compound, system, functional, remark, result
interstitially incorporated Sb in amorphous NbN, "initially placed in the largest voids and relaxed, averaged over sites", r2SCAN, this method missed its lab check; a learned potential made the glass; other atoms move most in some hops; the glass settled further at some sites; single hops understate the barrier to diffusion, lowest barrier for a single hop 2.43 eV
interstitially incorporated Ga in amorphous Ru₄₆W₂₈N₂₆, "initially placed in the largest voids and relaxed, averaged over sites", r2SCAN, this method missed its lab check; a learned potential made the glass; the glass settled further at some sites; single hops understate the barrier to diffusion, lowest barrier for a single hop 1.37 eV
interstitially incorporated Hf in amorphous Ni₅₅W₄₅, "initially placed in the largest voids and relaxed, averaged over sites", RPBE on r2SCAN geometries, the same calculation in r2SCAN missed its lab check; a learned potential made the glass; single hops understate the barrier to diffusion, lowest barrier for a single hop 2.60 eV
interstitially incorporated Re in amorphous Ti₄₇N₃₃O₂₀, "initially placed in the largest voids and relaxed, averaged over sites", PBEsol on r2SCAN geometries, the same calculation in r2SCAN missed its lab check; a learned potential made the glass; a lower path may be missing; other atoms move most in some hops; single hops understate the barrier to diffusion, lowest barrier for a single hop 1.95 eV; saddle-point solution energy of the lowest-barrier hop vs. bulk Re 3.76 eV
interstitially incorporated Sb in amorphous Ti₃₅Al₁₅N₅₀, "initially placed in the largest voids and relaxed, averaged over sites", RPBE on r2SCAN geometries, the same calculation in r2SCAN missed its lab check; a learned potential made the glass; other atoms move most in some hops; single hops understate the barrier to diffusion, lowest barrier for a single hop 2.35 eV; saddle-point solution energy of the lowest-barrier hop vs. bulk Sb 4.06 eV
interstitially incorporated Na in amorphous Zr₄₁Si₁₁N₄₈, "initially placed in the largest voids and relaxed, averaged over sites", RPBE on r2SCAN geometries, the same calculation in r2SCAN missed its lab check; a learned potential made the glass; other atoms move most in some hops; single hops understate the barrier to diffusion, lowest barrier for a single hop 1.38 eV; saddle-point solution energy of the lowest-barrier hop vs. bulk Na 1.92 eV
interstitially incorporated Bi in amorphous Ta₅₀N₃₂O₁₈, "initially placed in the largest voids and relaxed, averaged over sites", RPBE on r2SCAN geometries, the same calculation in r2SCAN missed its lab check; a learned potential made the glass; single hops understate the barrier to diffusion, lowest barrier for a single hop 2.05 eV; saddle-point solution energy of the lowest-barrier hop vs. bulk Bi 4.57 eV
interstitially incorporated Zr in amorphous Ta₃₉Al₁₄N₄₇, "initially placed in the largest voids and relaxed, averaged over sites", RPBE on r2SCAN geometries, the same calculation in r2SCAN missed its lab check; a learned potential made the glass; some hops end in hardly any well; other atoms move most in some hops; single hops understate the barrier to diffusion, lowest barrier for a single hop 2.57 eV; saddle-point solution energy of the lowest-barrier hop vs. bulk Zr 2.23 eV
interstitially incorporated Sn in amorphous Hf₄₁Si₁₁N₄₈, "initially placed in the largest voids and relaxed, averaged over sites", RPBE on r2SCAN geometries, the same calculation in r2SCAN missed its lab check; a learned potential made the glass; other atoms move most in some hops; single hops understate the barrier to diffusion, lowest barrier for a single hop 1.04 eV; saddle-point solution energy of the lowest-barrier hop vs. bulk Sn 2.57 eV
interstitially incorporated Ta in amorphous Ru₈₀P₂₀, "initially placed in the largest voids and relaxed, averaged over sites", PBEsol on r2SCAN geometries, the same calculation in r2SCAN missed its lab check; a learned potential made the glass; other atoms move most in some hops; single hops understate the barrier to diffusion, lowest barrier for a single hop 1.39 eV
interstitially incorporated Y in amorphous Cu₅₀Zr₅₀, "initially placed in the largest voids and relaxed, averaged over sites", RPBE on r2SCAN geometries, the same calculation in r2SCAN missed its lab check; a learned potential made the glass; some hops end in hardly any well; single hops understate the barrier to diffusion, lowest barrier for a single hop 1.40 eV
interstitially incorporated K in amorphous Ru₈₀P₂₀, "initially placed in the largest voids and relaxed, averaged over sites", RPBE on r2SCAN geometries, the same calculation in r2SCAN missed its lab check; a learned potential made the glass; a lower path may be missing; single hops understate the barrier to diffusion, lowest barrier for a single hop 1.80 eV
interstitially incorporated Li in amorphous Ti₃₈B₂₅N₃₇, "initially placed in the largest voids and relaxed, averaged over sites", PBEsol on r2SCAN geometries, the same calculation in r2SCAN missed its lab check; a learned potential made the glass; other atoms move most in some hops; single hops understate the barrier to diffusion, lowest barrier for a single hop 1.29 eV; saddle-point solution energy of the lowest-barrier hop vs. bulk Li 0.34 eV
an extra Na atom in amorphous Ru80P20, "relaxed from the largest voids, mean over sites", RPBE on r2SCAN geometries, the same calculation in r2SCAN missed its lab check; a learned potential made the glass; other atoms move most in some hops; single hops understate the barrier to diffusion, lowest barrier for a single hop 1.90 eV
an extra Be atom in amorphous Ru37Ta37N26, "relaxed from the largest voids, mean over sites", PBEsol on r2SCAN geometries, the same calculation in r2SCAN missed its lab check; a learned potential made the glass; single hops understate the barrier to diffusion, lowest barrier for a single hop 1.07 eV; saddle-point solution energy of the lowest-barrier hop vs. bulk Be 0.70 eV
an extra Pd atom in amorphous TaC, "relaxed from the largest voids, mean over sites", RPBE on r2SCAN geometries, the same calculation in r2SCAN missed its lab check; a learned potential made the glass; the glass settled further at some sites; some hops end in hardly any well; single hops understate the barrier to diffusion, lowest barrier for a single hop 1.61 eV; saddle-point solution energy of the lowest-barrier hop vs. bulk Pd 1.25 eV
interstitially incorporated Zn in amorphous Ru₅₀Ta₅₀, "initially placed in the largest voids and relaxed, averaged over sites", RPBE on r2SCAN geometries, the same calculation in r2SCAN missed its lab check; a learned potential made the glass; some hops end in hardly any well; single hops understate the barrier to diffusion, lowest barrier for a single hop 1.13 eV
interstitially incorporated P in amorphous Hf₄₁Si₁₁N₄₈, "initially placed in the largest voids and relaxed, averaged over sites", r2SCAN, this method missed its lab check; a learned potential made the glass; the electronic state varies in some hops; single hops understate the barrier to diffusion, lowest barrier for a single hop 1.74 eV; saddle-point solution energy of the lowest-barrier hop vs. bulk P 0.86 eV
an extra Nb atom in amorphous Ru80P20, "relaxed from the largest voids, mean over sites", PBEsol on r2SCAN geometries, the same calculation in r2SCAN missed its lab check; a learned potential made the glass; other atoms move most in some hops; single hops understate the barrier to diffusion, lowest barrier for a single hop 1.57 eV
an extra Pt atom in amorphous W36Si14N50, "relaxed from the largest voids, mean over sites", RPBE on r2SCAN geometries, the same calculation in r2SCAN missed its lab check; a learned potential made the glass; the glass settled further at some sites; single hops understate the barrier to diffusion, lowest barrier for a single hop 1.11 eV; saddle-point solution energy of the lowest-barrier hop vs. bulk Pt 1.81 eV
an extra Sn atom in amorphous MoN, "relaxed from the largest voids, mean over sites", RPBE on r2SCAN geometries, the same calculation in r2SCAN missed its lab check; a learned potential made the glass; other atoms move most in some hops; some hops don't start from their lowest state; single hops understate the barrier to diffusion, lowest barrier for a single hop 1.59 eV; saddle-point solution energy of the lowest-barrier hop vs. bulk Sn 3.35 eV
interstitially incorporated Y in amorphous Ta₅₀C₂₅N₂₅, "initially placed in the largest voids and relaxed, averaged over sites", RPBE on r2SCAN geometries, the same calculation in r2SCAN missed its lab check; a learned potential made the glass; single hops understate the barrier to diffusion, lowest barrier for a single hop 2.37 eV; saddle-point solution energy of the lowest-barrier hop vs. bulk Y 2.41 eV
interstitially incorporated Au in amorphous Hf₄₁Si₁₁N₄₈, "initially placed in the largest voids and relaxed, averaged over sites", RPBE on r2SCAN geometries, the same calculation in r2SCAN missed its lab check; a learned potential made the glass; single hops understate the barrier to diffusion, lowest barrier for a single hop 1.39 eV; saddle-point solution energy of the lowest-barrier hop vs. bulk Au 1.47 eV
interstitially incorporated Y in amorphous Ni₅₅W₄₅, "initially placed in the largest voids and relaxed, averaged over sites", PBEsol on r2SCAN geometries, the same calculation in r2SCAN missed its lab check; a learned potential made the glass; other atoms move most in some hops; single hops understate the barrier to diffusion, lowest barrier for a single hop 2.36 eV
interstitially incorporated Sn in amorphous TiN, "initially placed in the largest voids and relaxed, averaged over sites", r2SCAN, this method missed its lab check; a learned potential made the glass; the glass settled further at some sites; single hops understate the barrier to diffusion, lowest barrier for a single hop 2.43 eV
an extra In atom in amorphous Ni50Zr50, "relaxed from the largest voids, mean over sites", RPBE on r2SCAN geometries, the same calculation in r2SCAN missed its lab check; a learned potential made the glass; single hops understate the barrier to diffusion, lowest barrier for a single hop 1.14 eV
an extra Pd atom in amorphous Ta50N32O18, "relaxed from the largest voids, mean over sites", RPBE on r2SCAN geometries, the same calculation in r2SCAN missed its lab check; a learned potential made the glass; the glass settled further at some sites; other atoms move most in some hops; single hops understate the barrier to diffusion, lowest barrier for a single hop 1.20 eV; saddle-point solution energy of the lowest-barrier hop vs. bulk Pd 2.32 eV
interstitially incorporated K in amorphous ZrB₂, "initially placed in the largest voids and relaxed, averaged over sites", r2SCAN, this method missed its lab check; a learned potential made the glass; single hops understate the barrier to diffusion, lowest barrier for a single hop 2.92 eV; saddle-point solution energy of the lowest-barrier hop vs. bulk K 6.98 eV
interstitially incorporated Sb in amorphous Ni₅₅W₄₅, "initially placed in the largest voids and relaxed, averaged over sites", r2SCAN, this method missed its lab check; a learned potential made the glass; single hops understate the barrier to diffusion, lowest barrier for a single hop 1.88 eV
interstitially incorporated Sn in amorphous Ta₄N, "initially placed in the largest voids and relaxed, averaged over sites", RPBE on r2SCAN geometries, the same calculation in r2SCAN missed its lab check; a learned potential made the glass; single hops understate the barrier to diffusion, lowest barrier for a single hop 2.11 eV; saddle-point solution energy of the lowest-barrier hop vs. bulk Sn 2.37 eV
interstitially incorporated Ge in amorphous W₃₆Si₁₄N₅₀, "initially placed in the largest voids and relaxed, averaged over sites", PBEsol on r2SCAN geometries, the same calculation in r2SCAN missed its lab check; a learned potential made the glass; the glass settled further at some sites; single hops understate the barrier to diffusion, lowest barrier for a single hop 1.08 eV; saddle-point solution energy of the lowest-barrier hop vs. bulk Ge 1.39 eV